Simulation summary

Formula & Space group & Case & Theory & Remark & Result \\
\hline
gas-phase DI channel e⁻ + SbHCl → 2e⁻ + SbCl⁺ + H & - & - & ωB97M-V//ωB97X-D3(BJ) & not checked against measurements & 0 K thermochemical threshold energy 10.87 eV \\
amorphous In-Ga-Zn-O (In:Ga:Zn = 2:2:1) & - & O atom (bonded to 1 In, 1 Ga and 1 Zn at 1.86 to 2.12 Å), defect-free, melt-quenched sample 7 & HSE06 on r2SCAN geometries & such values missed their lab check; a learned potential made the glass & ¹⁷O quadrupole coupling constant (C_Q) 4.23 MHz \\
amorphous InGaZnO4 (cooled at 270 K/ps) & - & O atom (bonded to 1 In, 1 Ga and 1 Zn; 3.30 Å from the defect) at an O vacancy holding two H (charge +2; as one H on metal and a hydroxyl; the missing O was bonded to 1 In, 1 Ga and 2 Zn; nearest metals Ga at 1.8 Å, In at 2.1 Å, Zn at 2.4 Å, Zn at 2.5 Å and In at 3.5 Å) & r2SCAN & such values missed their lab check; a learned potential made the glass & ¹⁷O quadrupole coupling constant (C_Q) 5.73 MHz; electric field gradient asymmetry parameter 0.05 \\
gas-phase ion-pair formation e⁻ + HfCpF3 → HfCpF2⁺ + F⁻ + e⁻ & - & - & ωB97M-V//ωB97X-D3(BJ) & not checked against measurements & 0 K thermochemical threshold energy 10.11 eV \\
O-deficient, Co-doped monoclinic HfO$_{2}$ (P21/c), 6.25% of cation sites holding Co and 3.12% of O sites empty for charge neutrality & - & zero pressure, one Hf$_{30}$Co$_{2}$O$_{62}$ SQS & r2SCAN+rVV10 & - & ⟨Z*⟩ of Co 2.22 e; ⟨Z*⟩ of Hf 5.10 e; ⟨Z*⟩ of O -2.54 e \\
gas-phase dissociative ionization e⁻ + Co(MeCp)2 → Co(MeCp)⁺ + MeCp + 2 e⁻ & - & - & ωB97M-V//ωB97X-D3(BJ) & not checked against measurements & 0 K thermochemical threshold energy 10.15 eV \\
MgO & Fm$\bar{3}$m, no. 225 & P on the Mg site, q = +3, defect density 1×10²⁰ cm⁻³, without phonon-carrier scattering & r2SCAN + T-matrix and Boltzmann transport & this method missed its lab check on dopants that give free carriers; the defect's scattering is probably a little low & phonon thermal conductivity at 300 K with defect-induced force-constant changes but no mass difference 42.1 W/m-K \\
diamond cubic Si & Fd-3m & Zn on Si's site next to Zn on Si's site, charge 0, spin 1, about D3d symmetry, nucleus: Si with 4 Si at 2.36 Å, 2.36 Å from the atom with the most spin, mean of 6 alike & HSE06 & the ground state is unsure; probably depends on the cell's size & Voronoi spin population of the atom 0.010 electrons; p-orbital spin population in the atom's PAW sphere 0.003 electrons; d-orbital spin population in the atom's PAW sphere 0.001 electrons \\
IrAl & Pm$\bar{3}$m, no. 221 & S hopping between interstitial positions & PBEsol on rescaled r2SCAN geometries & not checked against measurements; the real crystal is probably full of vacancies, unlike this ideal one; the small cell strains the interstitial, raising its energy; the small cell strains the saddle, raising its energy & activation barrier for 3D migration neglecting zero-point vibrational energy 0.75 eV; 3D diffusion barrier with r2SCAN zero-point correction 0.74 eV \\
polar orthorhombic (Pca21) ZrO2 with Y on 6.25% of the cation sites and F on 3.12% of the anion sites & - & stress-free, one quasi-random Zr30Y2O62F2 cell & r2SCAN+rVV10 & not checked against measurements & unit-cell parameter a 5.287 angstrom; cell length b 5.078 angstrom; c 5.108 angstrom \\
a-Ga-Zn-O (cation ratio Ga:Zn = 1:1) & - & O atom (neighbours Ga at 1.90 Å (which has 4 O), Ga at 1.92 Å (4 O), Ga at 2.12 Å (4 O), Zn at 2.38 Å (5 O); 1.84 Å from the defect) at an O vacancy (charge +1; the missing O was bonded to 1 Ga and 2 Zn; nearest metals Ga at 1.6 Å, Zn at 1.6 Å, Zn at 2.5 Å, Ga at 3.3 Å and Ga at 3.3 Å) & HSE06 on r2SCAN geometries & not checked against measurements; a learned potential made the glass; this form is never the stable one in HSE06 & ¹⁷O isotropic hyperfine coupling constant -100 MHz; principal ¹⁷O hyperfine coupling constant of smallest magnitude -85.0 MHz; intermediate-magnitude principal value of the ¹⁷O hyperfine tensor -85.0 MHz; principal ¹⁷O hyperfine coupling constant of largest magnitude -131 MHz \\
amorphous Al2O3 with 7.2 OH per nm² & - & reaction O-H* + Si3H8 → O-SiH(SiH3)2* + H2, 1.11 nm² cell, gas at 10 Pa & transition-state theory on HSE06-D3(BJ)//r2SCAN+rVV10 & r2SCAN+rVV10 missed its lab check on sticking probabilities; a higher saddle may lie on the way; one patch of a glass that a learned potential made; other bonds change too; the slab has a lower form & log10 of the reverse rate constant in s⁻¹ at 250 °C 2.0; log10 of the reaction probability at 250 °C -5.6 \\
W(CH$_{3}$)$_{3}$* dissociation into W(CH$_{3}$)$_{2}$* and CH$_{3}$* on W(110) & - & - & rev-vdW-DF2 & this method missed its lab check & E$_{TS}$ − E$_{IS}$, with the adsorbed reactant as initial state 0.19 eV \\
elementary step CH$_{2}$C* + O* → CHC* + OH* on Ru(10$\bar{1}$1) & - & - & RPBE//rev-vdW-DF2 & not checked against measurements & reaction energy with each species adsorbed separately 0.39 eV \\
Rh & Fm-3m & under a constant hydrostatic tension of 2 GPa, in shear on (111) along [11-2], other stresses relaxed, stress and strain counted from the hydrostatic state & r2SCAN & - & strain enthalpy ΔH at shear strain γ = 1.4% 1.2 meV per atom; strain enthalpy ΔH at shear strain γ = 3.5% 7.2 meV per atom; strain enthalpy ΔH at shear strain γ = 7% 27.4 meV per atom; strain enthalpy ΔH at shear strain γ = 10.5% 57.5 meV per atom; strain enthalpy ΔH at shear strain γ = 12.2% 74.9 meV per atom; strain enthalpy ΔH at shear strain γ = 14% 93.0 meV per atom \\
HCOOH* + F* → HCOO* + HF* over Ir(111) at an F precoverage of 11.6 per nm² & - & cell cross-section 1.03 nm^2 & harmonic transition-state theory on RPBE//rev-vdW-DF2 & only an estimate, as no saddle converged; may be too fast, as any rise to the separated fragments isn't counted & log10(k$_{f}$/s⁻¹) at 200 °C, per site at unit coverages 7.0; log10(k$_{f}$/s⁻¹) at 300 °C, per site at unit coverages 8.2; log10(k$_{f}$/s⁻¹) at 400 °C, per site at unit coverages 9.0 \\